Calculated properties

hybrid DFT (HSE06) gives Co on the Zn site (CoZn) (site 2 of 3) in Al3Zn4AgY2 in C222, no. 21 (1 of 12 replaced) (remark: doubtful: it includes the strain energy of another functional's geometry) a substitution energy E_sub of 0.9 eV.
DFT (LDA) gives Sb on the Bi site (SbBi) (site 2 of 2) in Bi2PdSrO6 in R3, no. 146 (1 of 8 replaced) (remark: doubtful: it includes the strain energy of another functional's geometry) a substitution energy E_sub of 0.9 eV.
hybrid DFT (HSE06) predicts that Ga substituting for Hg in Mg2CdHgSe4 in I-42m (1 in 4) (remark: doubtful: it includes the strain energy of another functional's geometry) has a substitution energy E_sub of 0.4 eV.
BLYP predicts that V substituting for Cr in TiCr2 in Fd-3m (1 in 16) (remark: doubtful: it includes the strain energy of another functional's geometry) has a substitution energy E_sub of 0.1 eV.
DFT (r2SCAN) gives K on the La site (KLa) in InCu4La in F-43m, no. 216 (1 of 4 replaced) a substitution energy E_sub of 2.6 eV.
DFT-PBEsol gives Pb substituting for Mg in Heusler MgNi2In in Fm-3m (1 in 8) (remark: doubtful) a substitution energy E_sub of 1.2 eV.
hybrid DFT (HSE06) gives Cu on the Zn site (CuZn) (6-fold site) in Zn5Sr in P6/mmm, no. 191 (1 of 30 replaced) a substitution energy E_sub of 0.1 eV.
PET-OMAD-S (machine-learned potential) predicts that Ag on the Pb site (AgPb) (site 2 of 3) in SnCdPb3Te5 in Cm, no. 8 (1 of 9 replaced) has a substitution energy E_sub of 1.0 eV.
GAM gives P on the As site (PAs) (site 1 of 2) in Sn2Cd2As3Sb in C2, no. 5 (1 of 12 replaced) (remark: doubtful: it includes the strain energy of another functional's geometry) a substitution energy E_sub of 0.1 eV.
BEEF-vdW predicts that Lu on the Zr site (LuZr) in ZrCu2Cs2Te4 in C222, no. 21 (1 of 4 replaced) (remark: doubtful: it includes the strain energy of another functional's geometry) has a substitution energy E_sub of 0.3 eV.
DFT (LDA) predicts that Bi substituting for Si in Cu2CdSiSe4 in Pmn21 (1 in 4) (remark: doubtful: it includes the strain energy of another functional's geometry) has a substitution energy E_sub of 1.7 eV.
DFT (r2SCAN) gives Ta on the Y site (TaY) (14-fold site) in Ir3Y5 in P63/mcm, no. 193 (1 of 20 replaced) a substitution energy E_sub of 0.9 eV.
DFT-PBEsol predicts that Ga on the Al site (GaAl) (next to 1 Ag, 6 Al and 5 Cu) in Al5Cu2Ag3 in Cm, no. 8 (1 of 15 replaced) has a substitution energy E_sub of 0.1 eV.
SOGGA predicts that C on the N site (CN) in GaZr3N2 in P63/mmc, no. 194 (1 of 12 replaced) (remark: doubtful: it includes the strain energy of another functional's geometry) has a substitution energy E_sub of 1.9 eV.
hybrid DFT (HSE06) predicts that Sc on the Ti site (ScTi) (next to 2 Au, 6 Ga and 4 Ti) in Ga5AuTi6 in Immm, no. 71 (1 of 18 replaced) (remark: doubtful: it includes the strain energy of another functional's geometry) has a substitution energy E_sub of 0.1 eV.
DFT (LDA) gives Cr on the vanadium site (Cr_{V}) in ZnIr9V2 in P4/mmm, no. 123 (1 of 8 replaced) (remark: doubtful: it includes the strain energy of another functional's geometry) a substitution energy E_sub of 1.1 eV.